Simulation summary

Crystal & Space group & System & Functional & Ionisation energy [eV] \\
\hline
BaSO₄(100) surface & Pnma & 13.3 Å film & r2SCAN meta-GGA & 5.28 \\